Simulation summary

## SnSi4C3Ge2 [Cm], neutral Li interstitial, 30-atom cell, from the pure elements
PET-OMat-S (machine-learned potential) results
defect formation enthalpy ΔHf: 0.7 eV

## TaInSe2 [P-6m2], (11-20) surface, 8.5 Å film
PET-OMAD-S (machine-learned potential) results
surface energy: 0.9 J/m2

## SnBiSbTe4 [R3m, #160]
rev-vdW-DF2 results
remark: doubtful: the gap is so narrow that the bands may be inverted
hole eff. mass (directional harmonic avg.): 0.070 m_e

## Rb2CaCdCl6 [P4/mmm, #123]
LDA results
calculated band-gap energy: 3.7 eV

## TaS2 [R-3m, #166], 2D sheet, 3-layer stack
optB88-vdW results
remark: doubtful: it includes the strain energy of another functional's geometry
cleavage energy: 0.4 J/m2

## InGaBi2 [R3m, #160], Se-for-Bi substitution (next to 3 Ga and 1 In), doped with 7.14% selenium
PBE results
DOS within ~0.4 eV of EF: 0.155 states/eV per atom

## Bi5SbTe6 [P3m1, #156], neutral vacancy on the Te sublattice (site 2 of 6), supercell size: 36 atoms, reference: pure elements
PBE+D3(BJ) results
defect formation enthalpy ΔHf: 1.6 eV

## Ga3Al5Sb2As6 [Cm]
r2SCAN results
volume: 24 A^3/atom